Simulation summary

K2NaCoH6 in Fm-3m by r2SCAN+SOC -> electronic band gap at the r2SCAN+SOC level 1.99 eV
Ti2MnFe3 in R-3m by r2SCAN meta-GGA -> Ti 3d orbital occupancy per atom 2.9, E_F-referenced center of mass of the occupied Ti 3d partial DOS -1.94 eV, Mn 3d orbital occupancy per atom 5.8, E_F-referenced center of mass of the occupied Mn 3d partial DOS -2.20 eV, Fe 3d orbital occupancy per atom 6.8, E_F-referenced center of mass of the occupied Fe 3d partial DOS -2.52 eV
tetragonal In₂MgSrZn in I-4m2 by r2SCAN meta-GGA -> ρλ along the worst axis 16.1 ×10⁻¹⁶ Ω m²
C12H8CuN6O7 in C2/c by r2SCAN+rVV10 -> bulk/shear modulus ratio 2.56, v_l 4.02 km s⁻¹, speed of sound (transverse waves) 2.04 km s⁻¹, average speed of sound 2.28 km s⁻¹, Debye temperature 313 K, amorphous limit of the lattice thermal conductivity 0.95 W/(m·K)
hexagonal As₂NiY₂ in P6₃/mmc by r2SCAN meta-GGA -> plasma energy ħω_p 2.09 eV, r.m.s. Fermi speed 3.79 ×10⁵ m/s, product of electrical resistivity ρ and carrier mean free path λ 46.0 ×10⁻¹⁶ Ω m², lowest Drude plasma frequency 1.58 eV, ħω_p (max) 2.30 eV, ρλ product along the best axis 38.8 ×10⁻¹⁶ Ω m²
Sn(SCN)F in Pnma by r2SCAN+rVV10 -> compression modulus 18 GPa
MnRu5Al4 in P4/mmm by r2SCAN meta-GGA -> volume 13.3 Å3/atom
tetragonal MgPrSn in I4/mmm by r2SCAN meta-GGA -> Pr 5d orbital occupancy per atom 2.4, E_F-referenced center of mass of the occupied Pr 5d partial DOS -1.53 eV, Sn 5s orbital occupancy per atom 1.5, E_F-referenced center of mass of the occupied Sn 5s partial DOS -7.23 eV, Sn 5p orbital occupancy per atom 3.4, E_F-referenced center of mass of the occupied Sn 5p partial DOS -1.84 eV
orthorhombic As₂SSc₅ in Pnma by r2SCAN meta-GGA -> abs(C_Q) for S 4.22 MHz, highest S NQR frequency 2.20 MHz
rhombohedral Ir₃La in R-3m by r2SCAN meta-GGA -> mean La Bader volume 19.0 Å³, mean Ir Bader volume 18.4 Å³
hexagonal AgCr₂CuO₄ in P-6m2 by r2SCAN+U -> compression modulus 166 GPa
triclinic CuMn₂O₁₂P₃ in P-1 by r2SCAN+U shifted to the HSE06 gap -> refractive index n (λ → ∞) 1.97, electronic part of the relative permittivity (ε_el) 3.87, optical constant n at 589 nm 2.09, Δn (long-wavelength limit) 0.102, birefringence at 589 nm 0.122, absorption threshold for vertical transitions at α = 1 μm⁻¹ 2.63 eV
Sr3LaPd4 in P4/mmm by r2SCAN meta-GGA -> EFG V_zz (La) 1.93 ×10²¹ V/m², EFG asymmetry parameter η at the La site 0.00, abs(C_Q) for La 9.63 MHz, highest La NQR frequency 2.06 MHz
C4H12Cu3N20 in P-1 by r2SCAN+rVV10 -> hole effective mass parallel to the layers 5.9 m_e, effective hole mass for density of states calculations 6.5 m_e, N_v at 300 K 4.1e+20 cm^-3, ΔE to next VB (same spin) 0.00 eV, ΔE to VB top of opposite spin 0.01 eV
tetragonal Cu₂SbSc₂ in P4/mbm by r2SCAN meta-GGA -> reflectance (λ = 450 nm) 49 %, reflectance (λ = 550 nm) 50 %, reflectance (λ = 633 nm) 55 %, reflectance (λ = 650 nm) 55 %
tetragonal Au₅GeSb₄ in I4/mmm by r2SCAN meta-GGA -> width of the energy range where the principal components of Re ε differ in sign 0.00 eV, average imaginary part of the interband relative permittivity (800–2500 nm) 31